Calculated properties

CrF2 in P21/c by r²SCAN+U → mean Cr spin moment together with the spin it induces in its surroundings 4 μ_B
MgMnAl9 in P63/mmc, #194 by r²SCAN → mean Mn spin moment together with the spin it induces in its surroundings 1.92 μ_B
ZrCo4Sn in F-43m, #216 by r²SCAN → mean Co spin moment together with the spin it induces in its surroundings 1.5 μ_B
VIrSi in Pnma, #62 by r²SCAN → mean V spin moment together with the spin it induces in its surroundings 2.03 μ_B
Co3CrO8 in Cc, #9 by r²SCAN → mean Cr spin moment together with the spin it induces in its surroundings 1.19 μ_B
Sr3Mn2GaO9 in P-3m1, #164 by r²SCAN → mean Mn spin moment together with the spin it induces in its surroundings 3.46 μ_B
CoMo2S4 in C2/c, #15 by r²SCAN → mean Co spin moment together with the spin it induces in its surroundings 2.68 μ_B
CoC8O4F4·4H2O in P-1, #2 by r²SCAN+U+rVV10 → mean Co spin moment together with the spin it induces in its surroundings 3 μ_B
NiCo3F8 in P1, #1 by r²SCAN+U → mean Ni spin moment together with the spin it induces in its surroundings 2 μ_B
ZrMnGa in Imma, #74 by r²SCAN → mean Mn spin moment together with the spin it induces in its surroundings 2.5 μ_B
GdCrVO6 in Cc, #9 by r²SCAN+U → mean Gd spin moment together with the spin it induces in its surroundings 7 μ_B, mean Cr spin moment together with the spin it induces in its surroundings 2 μ_B
RbFeSe2 in C2/c, #15 by r²SCAN → mean Fe spin moment together with the spin it induces in its surroundings 4.15 μ_B
MnV4O12 in P1, #1 by r²SCAN+U → mean Mn spin moment together with the spin it induces in its surroundings 3 μ_B
La2CoPdN in P4/mmm, #123 by r²SCAN → mean Co spin moment together with the spin it induces in its surroundings 1.15 μ_B
Li2FeO3 in C2/m, #12 by r²SCAN → mean Fe spin moment together with the spin it induces in its surroundings 3.8 μ_B
HfCoPtZn in F-43m, #216 by r²SCAN → mean Co spin moment together with the spin it induces in its surroundings 1.23 μ_B
Sr(VO)2(PO4)2 in Fdd2, #43 by r²SCAN+U → mean V spin moment together with the spin it induces in its surroundings 1 μ_B
RbFe2Br8 in C2/m, #12 by r²SCAN → mean Fe spin moment together with the spin it induces in its surroundings 4.46 μ_B
YCr2O6 in P-31m by r²SCAN → mean Cr spin moment together with the spin it induces in its surroundings 1.49 μ_B
samsonite (Ag4MnSb2S6) by r²SCAN → mean Mn spin moment together with the spin it induces in its surroundings 5 μ_B
MnZr6Cl15 in Im-3m, #229 by r²SCAN → mean Mn spin moment together with the spin it induces in its surroundings 0.25 μ_B, mean Zr spin moment together with the spin it induces in its surroundings 0.37 μ_B
NbV2Pt in P42/mmc by r²SCAN (remark: With all its spins parallel, the crystal lies 61 meV per spin above this order in r2SCAN, which is far less than in the model. So its spins don't follow the model, and none of these values can be relied on) → mean V spin moment together with the spin it induces in its surroundings 1.29 μ_B
Sr4CoFeO8 in Cmmm, #65 by r²SCAN+U → mean Co spin moment together with the spin it induces in its surroundings 3.9 μ_B, mean Fe spin moment together with the spin it induces in its surroundings 3.1 μ_B
RaMoO3 in P4/mmm by r²SCAN → mean Mo spin moment together with the spin it induces in its surroundings 1.56 μ_B
Tl2MnF6 in Fm-3m, #225 by r²SCAN+U → mean Mn spin moment together with the spin it induces in its surroundings 3 μ_B
CrPa2O7 in R-3m, #166 by r²SCAN → mean Cr spin moment together with the spin it induces in its surroundings 2 μ_B
Ti3Ni2IrGa3 in P-62m, #189 by r²SCAN → mean Ti spin moment together with the spin it induces in its surroundings 0.51 μ_B
hexagonal Rb2MnF6 by r²SCAN+U → mean Mn spin moment together with the spin it induces in its surroundings 3 μ_B
Co2PdGe2 in P4/mbm, #127 by r²SCAN → mean Co spin moment together with the spin it induces in its surroundings 0.52 μ_B
TiV3N4 in Pm-3m, #221 by r²SCAN → mean V spin moment together with the spin it induces in its surroundings 1.63 μ_B
KCoPO4·H2O in Pc, #7 by r²SCAN+U → mean Co spin moment together with the spin it induces in its surroundings 3 μ_B
Ge2VI6 in C2/m, #12 by r²SCAN+U+rVV10 → mean V spin moment together with the spin it induces in its surroundings 3 μ_B